| Compound | Case | Method | Remark | Result |
|---|---|---|---|---|
| a-In–Ga–Zn–O with cation ratio In:Ga:Zn = 2:1:3 | O atom (bonded to 3 In and 1 Zn; 3.16 Å from the defect) at an O vacancy holding one H (charge +1; as H on metal; the missing O was bonded to 1 In and 2 Zn; nearest metals Zn at 2.0 Å, Zn at 2.2 Å, In at 2.5 Å, Zn at 3.0 Å and In at 3.1 Å) | DFT-r2SCAN | such values missed their lab check; a learned potential made the glass | C_Q(¹⁷O) 4.53 MHz; EFG tensor asymmetry 0.53 |
| amorphous In-Ga-Zn oxide (In:Ga:Zn = 3:1:2) | O atom (bonded to 2 In, 1 Ga and 1 Zn; 2.71 Å from the defect) at an O vacancy (charge +2; the missing O was bonded to 2 In and 1 Ga; nearest metals In at 2.2 Å, In at 2.5 Å, Ga at 3.0 Å, Ga at 3.1 Å and In at 3.3 Å) | HSE06 on r2SCAN geometries | such values missed their lab check; a learned potential made the glass; includes a lasting rearrangement of the glass | C_Q(¹⁷O) 3.23 MHz |
| a-InGaO (In:Ga = 1:1) | O atom (bonded to 1 In and 2 Ga; 2.83 Å from the defect) at interstitial H (charge +1; as a hydroxyl; nearest metals In at 2.7 Å, Ga at 2.7 Å, In at 2.7 Å, Ga at 2.8 Å and In at 2.9 Å) | LAK on r2SCAN geometries | such values missed their lab check; a learned potential made the glass; includes a lasting rearrangement of the glass | C_Q(¹⁷O) 6.23 MHz |
| a-In–Ga–Zn–O with cation ratio In:Ga:Zn = 1:4:1 | O atom (bonded to 4 Ga; 3.91 Å from the defect) at interstitial H (charge -1; as H on metal; nearest metals In at 1.9 Å, In at 2.0 Å, Zn at 2.8 Å, In at 2.9 Å and Ga at 3.2 Å) | LAK on r2SCAN geometries | such values missed their lab check; a learned potential made the glass; usually not the lowest form at this charge | C_Q(¹⁷O) 4.10 MHz |
| amorphous InGaZnO4 | O atom (bonded to 1 Ga and 3 Zn; 2.66 Å from the defect) at an O vacancy (charge 0; the missing O was bonded to 2 In and 2 Zn; nearest metals In at 1.4 Å, Zn at 1.8 Å, In at 2.4 Å, Zn at 2.8 Å and In at 3.8 Å) | HSE06 on r2SCAN geometries | such values missed their lab check; a learned potential made the glass | C_Q(¹⁷O) -2.83 MHz |
| amorphous In-Ga-Zn oxide (In:Ga:Zn = 2:1:1) | O atom (bonded to 2 In and 1 Ga; to 2 In and 1 Zn without the defect; 2.33 Å from the defect) at an O vacancy (charge +2; the missing O was bonded to 1 In and 2 Ga; nearest metals In at 2.1 Å, Ga at 2.6 Å, Ga at 2.7 Å, Zn at 3.2 Å and In at 3.3 Å) | DFT-r2SCAN | such values missed their lab check; a learned potential made the glass | C_Q(¹⁷O) 6.49 MHz; EFG tensor asymmetry 0.17 |
| a-In–Ga–Zn–O with cation ratio In:Ga:Zn = 2:1:2 | O atom (bonded to 3 In; 3.25 Å from the defect) at an O vacancy (charge 0; the missing O was bonded to 2 In, 1 Ga and 1 Zn; nearest metals Zn at 1.5 Å, In at 1.9 Å, Ga at 2.5 Å, In at 2.6 Å and Zn at 3.1 Å) | HSE06 on r2SCAN geometries | such values missed their lab check; a learned potential made the glass | C_Q(¹⁷O) 5.44 MHz |
| a-In–Ga–Zn–O with cation ratio In:Ga:Zn = 1:2:1 | O atom (bonded to 1 In and 2 Ga; 2.04 Å from the defect) at interstitial H (charge +1; as a hydroxyl; nearest metals Ga at 2.5 Å, In at 2.7 Å, Zn at 2.7 Å, In at 2.9 Å and Ga at 2.9 Å) | HSE06 on r2SCAN geometries | such values missed their lab check; a learned potential made the glass | C_Q(¹⁷O) 3.65 MHz |
| a-In–Ga–Zn–O with cation ratio In:Ga:Zn = 4:1:1 | O atom (bonded to 3 In and 1 Zn; to 2 In and 1 Zn without the defect; 3.84 Å from the defect) at interstitial H (charge -1; as H on metal; nearest metals In at 1.8 Å, In at 2.5 Å, In at 2.9 Å, Zn at 3.3 Å and Zn at 3.5 Å) | LAK on r2SCAN geometries | such values missed their lab check; a learned potential made the glass; usually not the lowest form at this charge; includes a lasting rearrangement of the glass | C_Q(¹⁷O) -2.74 MHz |
| amorphous In-Ga-Zn oxide (In:Ga:Zn = 2:3:1) | O atom (bonded to 1 In, 1 Ga and 1 Zn at 1.83 to 2.12 Å), defect-free, quenched sample 2 | DFT-r2SCAN | such values missed their lab check; a learned potential made the glass | C_Q(¹⁷O) 4.72 MHz; EFG tensor asymmetry 0.49 |
| a-InGaO (In:Ga = 2:1) | O atom (bonded to 4 In; 3.78 Å from the defect) at interstitial H (charge -1; as H on metal; nearest metals In at 1.9 Å, In at 1.9 Å, In at 2.8 Å, In at 3.0 Å and In at 3.3 Å) | LAK on r2SCAN geometries | such values missed their lab check; a learned potential made the glass; usually not the lowest form at this charge; includes a lasting rearrangement of the glass | C_Q(¹⁷O) -2.17 MHz |
| In₂O₃ (amorphous) | O atom (bonded to 4 In at 2.15 to 2.26 Å), quenched structure 2, no defects | HSE06 on r2SCAN geometries | such values missed their lab check; a learned potential made the glass | C_Q(¹⁷O) -2.69 MHz |
| amorphous Ga2O3 | O atom (bonded to 3 Ga; 2.55 Å from the defect) at an O vacancy (charge +2; the missing O was bonded to 4 Ga; nearest metals Ga at 1.9 Å, Ga at 2.1 Å, Ga at 2.4 Å, Ga at 2.6 Å and Ga at 3.1 Å) | LAK on r2SCAN geometries | such values missed their lab check; a learned potential made the glass | C_Q(¹⁷O) 6.22 MHz |
| amorphous In-Ga oxide (In:Ga = 1:5) | O atom (bonded to 2 In and 2 Ga; 2.69 Å from the defect) at interstitial H (charge -1; as H on metal; nearest metals Ga at 1.7 Å, In at 2.3 Å, Ga at 2.5 Å, In at 2.8 Å and In at 3.1 Å) | LAK on r2SCAN geometries | such values missed their lab check; a learned potential made the glass; usually not the lowest form at this charge | C_Q(¹⁷O) 3.39 MHz |
| a-In–Ga–Zn–O with cation ratio In:Ga:Zn = 5:1:6 | O atom (bonded to 2 In and 1 Ga; 3.17 Å from the defect) at an O vacancy holding two H (charge +2; as one H on metal and a hydroxyl; the missing O was bonded to 3 In; nearest metals In at 2.0 Å, In at 2.3 Å, In at 2.6 Å, In at 2.9 Å and In at 3.3 Å) | LAK on r2SCAN geometries | such values missed their lab check; a learned potential made the glass | C_Q(¹⁷O) 4.27 MHz |
| a-In–Ga–Zn–O with cation ratio In:Ga:Zn = 1:3:2 | O atom (bonded to 2 In and 1 Ga; 2.60 Å from the defect) at interstitial H (charge -1; as H on metal; nearest metals Zn at 1.7 Å, In at 1.8 Å, Ga at 2.8 Å, In at 3.2 Å and Zn at 3.2 Å) | DFT-r2SCAN | such values missed their lab check; a learned potential made the glass; the structure isn't a minimum in HSE06; usually not the lowest form at this charge | C_Q(¹⁷O) 4.25 MHz; EFG tensor asymmetry 0.40 |